Task: estimate the RPBE + harmonic transition-state theory on rescaled r2SCAN geometries and vibrations result for diffusion of interstitial phosphorus in nickel silicide NiSi [Pnma, No. 62] (in its stable configuration P displaces Ni and occupies its site, along [010], where diffusion is fastest) (remark: not checked against measurements; one saddle of the network is mostly a move of host atoms, with an assumed prefactor; most of the impurity would be trapped at vacancies, so a measured diffusivity would be lower; reaching this path from the most stable site may cost more).
Answer: log₁₀[D(100 °C)/(m² s⁻¹)] -26.5, log₁₀[D(400 °C)/(m² s⁻¹)] -17.7, log₁₀[D(800 °C)/(m² s⁻¹)] -13.5, apparent activation energy of the diffusion coefficient at 400 °C 1.49 eV and log10 D_0 (D_0 in m²/s, T = 400 °C) -6.6

Q: What does LDA on r2SCAN+rVV10 geometries give for a shorted parallel-plate capacitor made of (0001)-oriented WZ AlN and (111)-oriented, niobium-terminated NbN electrodes (8 cation layers thick, rock-salt NbN strained to match the film, abrupt interfaces, single domain) (remark: the same calculation in r2SCAN+rVV10 missed its lab check; an electrode reconstructed; includes any change in the interface's bonding)?
A: The ΔΦ_B for electrons (P away from electrode − P toward electrode) is 0.49 eV.